Calculated properties

Formula & System & Method & Remark & Result \\
\hline
N on O's site near the interface of amorphous Al2O3 on amorphous InGa3Zn2O8 & 6.3 Å into the amorphous InGa3Zn2O8 from interface 1, at a site bonded to 1 Ga + 2 In + 1 Zn & TASK & one site in one model; a metastable level in HSE06; the same calculation in HSE06 missed its lab check & ε(0/-1) − E$_{VBM}$, a-InGa$_{3}$Zn$_{2}$O$_{8}$ 1.31 eV \\
near-interface Zn_Hf in an a-HfO$_{2}$/a-InGa$_{3}$Zn$_{2}$O$_{8}$ stack & at a depth of 2.5 Å in amorphous HfO$_{2}$ from interface 2, 6-fold coordinated by O & HISS & one site in one model; a metastable level in HSE06; includes a wider rearrangement of the stack; involves a charge at which the stack's own anions bond to each other; not converged with the cell's size; the same calculation in HSE06 missed its lab check & ε(+1/0) − E$_{VBM}$, a-InGa$_{3}$Zn$_{2}$O$_{8}$ 1.32 eV; ε(0/-1) − E$_{VBM}$, a-InGa$_{3}$Zn$_{2}$O$_{8}$ 2.85 eV \\